First-principles data

HSE06-D3(BJ) on r2SCAN+rVV10 geometries predicts that a parallel bilayer of CdCl2 on ZrSe2 in AbC BcA stacking (sites lettered from the bottom, anions in capitals, strained to a common lattice) (remark: not checked against measurements; sensitive to the layer spacing, which this method didn't relax) has a relative energy with respect to AbC AbC stacking of 13.78 meV per unit cell.
ωB97X-D3(BJ) predicts that gaseous Si(allyl)(OMe)3⁺ (doublet, cation of: (allyl)trimethoxysilane) has a smallest O-Si-allyl angle of 79 degrees and a largest O-Si-allyl angle of 132 degrees.
r²SCAN predicts that an O atom (bonded to 2 In and 2 Zn; 3.39 Å from the defect) at interstitial H (charge +1; as a hydroxyl; nearest metals Zn at 2.4 Å, Zn at 2.5 Å, Zn at 2.5 Å, In at 2.6 Å and Zn at 2.6 Å) in amorphous In-Zn oxide (In:Zn = 1:2) (remark: not checked against measurements; a learned potential made the glass; without the cell's charged background, about 0.2 eV higher per unit of positive charge; with the core hole its sign may differ) has an initial-state ΔBE(O 1s) vs. the O mean in the defect-free film of 0.13 eV and a ΔEB(O 1s, initial state) with respect to the same site in the defect-free cell of 0.15 eV.
HSE gives Fᵢ-S(Ge) in germanium-I (μ_tot(q = 0) = 1 μB, μ_tot(q = -1) = 0 μB) (remark: one charge is never the lowest (negative U); it has rearranged away from the named sites; such energies were too low in their lab check) a vertical absorption energy for exciting an electron from the defect at charge -1 to the conduction band of 0.68 eV and a vertical luminescence energy for valence-band hole capture, initial defect charge -1 of 0.12 eV.
r2SCAN molecular dynamics predicts that the recoil ejection of Si from the surface of Si₀.₅Ge₀.₅(100)-p(2×2) (clean, buckled dimers) (kick along the outward normal to the Si atom, which has 3 Si-Ge and 1 Si-Si bonds to the surface and lies 1.55 Å below the highest atom, 1.22 nm² cell at 0 K, one trajectory after a recoil of 9.686 eV) has an increase in potential energy at t = 6.72 fs of 1.02 eV, an increase in potential energy at t = 14.07 fs of 2.65 eV, an increase in potential energy at t = 20.79 fs of 3.20 eV, an increase in potential energy at t = 29.3 fs of 3.52 eV, an increase in potential energy at t = 38.2 fs of 4.20 eV and an increase in potential energy at t = 49.73 fs of 5.39 eV.
HSE predicts that Ir(B) in c-boron arsenide (remark: spin-orbit coupling matters here, and is left out; less sure for a partly filled d or f shell; a charge may not be stable) has a trap level Et − Ev (+1/+2) of 0.07 eV and a trap depth Ec − Et (+1/+2) of 1.76 eV.
RPBE on r2SCAN geometries gives magnesium in place of an titanium atom in amorphous Ti₃₅Al₁₅N₅₀ (site average) (remark: not checked against measurements; a learned potential made the glass) an E_f of the substitutional defect relative to bulk Mg and bulk Ti of 1.02 eV.
harmonic transition-state theory on rev-vdW-DF2 gives the reaction Co(acac)3* → Co(CH3C(O)CHC(CH2)O)(acac)2* + H* on Co/Si-terminated CoSi(100) precovered with 3.8 I per nm² (1.56 nm² cell, acac: acetylacetonate) (remark: this method missed its lab check on clean surfaces' barriers; the search may have missed a lower arrangement of the layer; may be too fast, as any rise to the separated fragments isn't counted) a log10 of the forward rate constant in s⁻¹ at 200 °C of 2.1, a log10 of the forward rate constant in s⁻¹ at 300 °C of 4.1 and a log10 of the forward rate constant in s⁻¹ at 400 °C of 5.5.
ωB97M-V/C-PCM//B3LYP-D4 gives reaction of aqueous OH⁻ with the SiF₃–AsH₂ cluster (As-doped Si model) breaking the Si–As bond (1 M etchant, 3 more waters treated explicitly, associative channel) (remark: this method missed its lab check; no saddle was found, so a constrained structure stands in for it) a ΔG‡(TS1) vs. separated reactants (Si–O formation + H transfer, 25 °C) of 47.7 kJ mol⁻¹.
r²SCAN gives the 60 Zn atoms in a-GaZnO (Ga:Zn = 1:5) (quenched sample no. 5, free of defects) (remark: not checked against measurements; a learned potential made the glass) an initial-state σ(ΔEB) of Zn 1s across atoms of 0.28 eV, a minimum initial-state ΔBE(Zn 1s) referenced to the average BE of -0.66 eV and an initial-state EB,max − ⟨EB⟩ for the Zn 1s level of these atoms of 0.81 eV.
r2SCAN+rVV10 gives a short-circuited capacitor of (100)-oriented tetragonal HfO₂ (space group P42/nmc) with (110)-oriented iridium electrodes (single-domain abrupt model, 8 cation planes, clamped to the polar phase's lattice, pseudocubic indices, fourfold axis in-plane along the polar phase's long axis, fcc Ir strained to the film) (remark: the same calculation in HSE06 missed its lab check) a conduction band offset from the electrode Fermi level, mean of both interfaces of 2.21 eV and a hole barrier height averaged over both interfaces of 2.91 eV.
r2SCAN on HSE06 geometries gives Ag(Si) in beta-silicon nitride in P6₃/m (charge -2, spin 1/2, about Cs symmetry, nucleus: Si with 4 N at 1.65 to 1.76 Å, 3.14 Å from the atom with the most spin, mean of 2 alike) a Voronoi spin population of the atom of 0.005 electrons.
r²SCAN predicts that the recoil ejection of MoCl from the surface of monolayer MoS₂ with Cl substituting for S at 8.6 per nm² (MoCl with its bridging ligands kicked collectively along the outward normal, 3 Mo–S + 2 Mo–Cl + 2 Cl–Mo bonds to the surface, Mo depth 1.97 Å below the top atom, cell area 1.40 nm², 0 K) has a mean d_Mo-S to the surface prior to the kick of 2.41 Å, a mean d_Mo-Cl to the surface prior to the kick of 2.52 Å, a mean d_Cl-Mo to the surface prior to the kick of 2.47 Å, an intragroup Mo-Cl bond length before the kick of 2.47 Å, an initial net Bader charge of the group of 0.64 e and a net atomic charge from Bader analysis of the Mo atom about to be kicked of 1.12 e.
DD-r2SCAN gives Ni(Al) in zinc blende aluminum arsenide (minimum-energy configuration at every charge state) (remark: not checked against measurements) a minimum principal component of the elastic dipole tensor, charge state -2, Fermi level at the valence band maximum (positive for expansion) of -2.6 eV, a middle of the three eigenvalues of the elastic dipole P, charge state q = -2, Fermi level pinned at the VBM, P > 0 for expansion of -0.2 eV and a largest principal elastic dipole component, q = -2, Fermi level referenced to and set at the VBM (positive sign for lattice dilation) of -0.2 eV.
HSE06 on r2SCAN geometries gives an O atom (bonded to 2 In and 1 Ga; 2.98 Å from the defect) at an O vacancy holding two H (charge 0; as two H on metals; the missing O was bonded to 4 In; nearest metals In at 2.2 Å, In at 2.2 Å, In at 2.3 Å, In at 2.4 Å and Ga at 3.7 Å) in a-InGaO (In:Ga = 2:1) (remark: such values missed their lab check; a learned potential made the glass; the sign means little, as η is near 1) a ¹⁷O C_Q of 4.51 MHz.
DD-r2SCAN predicts that Be on Si's site next to Sc on Si's site in 4H-SiC in P63mc (in its lowest form at each charge) (remark: not checked against measurements) has a relaxation volume at charge -1, Fermi level at the top of the valence band of 4.1 Å^3, a relaxation volume (charge state -1, electron reservoir at the CBM) of 3.7 Å^3, a slope of defect formation energy vs. (001) biaxial tensile strain, charge state -1, Fermi level at VBM of -22 meV/%, a strain derivative of the defect formation energy for uniaxial stress along [100] (tensile strain positive), charge state -1, EF at the VBM, minimum over defect orientations of -147 meV/% and a strain coefficient of the formation energy (tension positive) for uniaxial loading along [100] with free lateral relaxation, most positive over orientations, charge -1, Fermi level at EV of 165 meV/%.
transition-state theory on r2SCAN+rVV10 gives the reaction C2H5* → H* + C2H4(g) (β-hydride elimination; the group's β H atom goes to a surface Sb atom that is three or more bonds from its site) at two bonded surface atoms (In-C2H5 and bare Sb) on otherwise bare InSb(110) (1.80 nm² surface cell) (remark: not checked against measurements; the products lie above the transition state) a log10(k/s⁻¹) from the start of the reaction path at 300 °C of 0.1, a log10(k/s⁻¹) from the start of the reaction path at 400 °C of 2.0 and a log10(k/s⁻¹) from the start of the reaction path at 500 °C of 3.4.
ωB97M-V//ωB97X-D3(BJ) gives the gas-phase dissociation BCl2(hmds)⁺ → BCl(hmds)⁺ + Cl (hmds: bis(trimethylsilyl)amido) (remark: not checked against measurements) an energy of dissociation at 0 K of 1.73 eV.
HISS gives an N vacancy with added H near the interface of Al2SiO5 on GaN(0001) (0.8 Å into the GaN from interface 2, the N face, (000-1), of GaN against Al2SiO5) (remark: one site in one model; includes a wider rearrangement of the stack; its depth differs with its charge; not checked against measurements) a binding energy of H relative to a free H atom (positive if bound), charge state 0 before and after binding of 3.04 eV and a H binding energy relative to the gas-phase atom (positive when bound, electron chemical potential at the GaN CBM) of 3.04 eV.
rev-vdW-DF2 gives O migration (inward) at C54 TiSi₂(111) (Si termination) (axes a < b < c, the most weakly bound atom of an adsorbed layer of 4.4 O atoms/nm² (3 per cell), with the others left on the surface, from its most stable site up to 2.15 Å deep to that 2.15 to 4.3 Å deep) (remark: not checked against measurements; the clean surface is partly reconstructed; metastable, as a structure with a displaced host atom lies lower; not the effective barrier, as the route passes a lower minimum that would trap the atom) an ETS − EIS without zero-point energy of 1.33 eV.
RPBE//rev-vdW-DF2 gives Al(CH₃)₃ on Al-terminated Al₃Ti(110) with 8.6 Br atoms per nm² preadsorbed (surface cell area 1.4 nm²) (remark: the same calculation in rev-vdW-DF2 missed its lab check on clean surfaces; the surface itself rearranges; the layer rearranges into a lower form than its reference; an adsorbed state may be short-lived; it may split as it lands; the layer has a lower arrangement that the search missed; may include a further rebuilding of the surface) a chemisorption or physisorption energy (negative if bound) of 0.17 eV.
r²SCAN predicts that an O atom (bonded to 4 In at 2.19 to 2.39 Å) in a-InZnO (In:Zn = 2:1) (quenched sample no. 3, free of defects) (remark: such values missed their lab check; a learned potential made the glass) has a ¹⁷O C_Q of -3.03 MHz and an electric field gradient asymmetry parameter of 0.79.
HSE gives ferroelectric orthorhombic Hf₀.₅Zr₀.₅O₂ (space group Pca21) with 1.56% of the anion sites occupied by Se (stress-free, Hf₁₆Zr₁₆O₆₃Se SQS supercell, one configuration) (remark: not checked against measurements) a calculated energy gap (counting any defect levels) of 4.35 eV.
PBEsol ΔSCF on r2SCAN+rVV10 geometries gives a C atom (in C10H10LaO3; bonded to H and 2 C; C-C 1.38 to 1.42 Å) of the adsorbed product of the step O-La(C5H5)2* + O3 → O-La(C5H5)(C5H5O3)* (earlier: LaCp3 binds at O-H and loses Cp as CpH) on α-cristobalite SiO2(101) with 4.9 single silanols per nm² (coverage 0.61 per nm²) (remark: its lab check passed, but had no case like this; the product may have lower forms; less sure, as electrons probably drifted into a level that the hole pulls down) a binding energy Eb of the carbon 1s level with respect to the vacuum level of the surface without adsorbates (calibrated to one measured line) of 289.89 eV.